Q: What does r2SCAN+rVV10 give for HfCl4 adsorbed on bare θ-TaN(0001), ending in Ta (coverage 1.12 per nm², reacted: split into HfCl2 (on Ta) and 2 × Cl (on Ta), 2 Hf-Cl bonds opened) (remark: this method missed its lab check; the surface is metastable, as it has a lower form; other products may be lower)?
A: The reactive adsorption energy from the gas (negative if exothermic) is -4.26 eV.

Task: estimate the ωB97M-V/SMD//B3LYP-D4 with no outer waters result for the aqueous conversion of [Sn(C5H7O2)(OH)3(H2O)] (distorted octahedral, singlet, ligand bound by 2 carbonyl O) to [Sn(C5H7O2)(OH)3] (trigonal bipyramidal, singlet, ligand bound by 2 carbonyl O) (balanced by liquid water; ligand, in any protonation state: acetylacetonate) (remark: not checked against measurements).
Answer: standard Gibbs energy change at 25 °C 17.1 kJ/mol

Q: What does optB88-vdW on rev-vdW-DF2 geometries give for an ordered monolayer of the carboxylic acid C5H10O2 (R-COOH → RCOO* + ½ H2, R = butyl) on Cu(111) (clean surface) (remark: not checked against measurements; a small difference, which magnifies errors)?
A: The reaction energy per added molecule (on going from 3.64 to 4.55 per nm², negative if favourable) is -1.2 eV and the reaction energy per added molecule (on going from 4.55 to 5.21 per nm², negative if favourable) is -0.9 eV.

Q: What does LAK on r2SCAN geometries give for a Ga atom (neighbours O at 1.80, 1.83 and 1.84 Å; nearest metal Zn at 2.88 Å; 1.89 Å from the defect) at an O vacancy (charge +1; the missing O was bonded to 2 Ga and 1 Zn; nearest metals Ga at 1.6 Å, Ga at 1.9 Å, Zn at 2.2 Å, Zn at 3.0 Å and Zn at 3.4 Å) in gallium zinc oxide (amorphous, 1 Ga per 5 Zn) (remark: not checked against measurements; a learned potential made the glass; the structure isn't a minimum in HSE06; the isotropic part lacks core polarization; this form is never the stable one in HSE06)?
A: The isotropic ⁶⁹Ga hyperfine coupling is 236 MHz, the principal ⁶⁹Ga hyperfine value (smallest in size) is 201 MHz, the principal ⁶⁹Ga hyperfine value (middle in size) is 205 MHz and the principal ⁶⁹Ga hyperfine value (largest in size) is 303 MHz.

Task: estimate the B2GP-PLYP-D3(BJ)//ωB97X-D3(BJ) result for the gas-phase dissociative electron attachment e⁻ + nBuOH → nPr + CH2OH⁻ (parent molecule: 1-butanol) (remark: not checked against measurements).
Answer: thermochemical threshold energy at 0 K 3.84 eV

Task: estimate the HISS result for a V_O+2H complex in a-InZnO (In:Zn = 1:3) (remark: a learned potential made the glass; not checked against measurements).
Answer: standard deviation over sites of the reaction energy per H of filling the vacancy from H2 gas (charge 0 when empty and 0 when filled, Fermi level at the conduction band minimum) 0.25 eV and standard deviation over sites of the reaction energy per H of filling the vacancy from H2 gas (charge +2 when empty and 0 when filled, Fermi level at the conduction band minimum) 0.35 eV

Task: estimate the r²SCAN result for Pb on Bi's site in Aurivillius-phase SrBi2Ta2O9 (Cmc21).
Answer: distance from the Pb atom to its nearest neighbour, O (charge -1) 2.40 Å and displacement of the Pb atom from the lattice site (charge -1) 0.21 Å

Task: estimate the LAK on r2SCAN geometries result for an O atom (neighbours Zn at 1.98 Å (which has 5 O), Ga at 2.01 Å (5 O), In at 2.18 Å (5 O), In at 2.25 Å (5 O); 2.79 Å from the defect) at an O vacancy (charge +2; the missing O was bonded to 3 In; nearest metals In at 2.3 Å, In at 2.5 Å, In at 2.7 Å, Ga at 3.3 Å and Ga at 3.9 Å) in amorphous In-Ga-Zn-O (In:Ga:Zn = 1:2:1) (remark: such values missed their lab check; a learned potential made the glass).
Answer: quadrupole coupling C_Q of ¹⁷O -1.75 MHz and field-gradient asymmetry η 0.75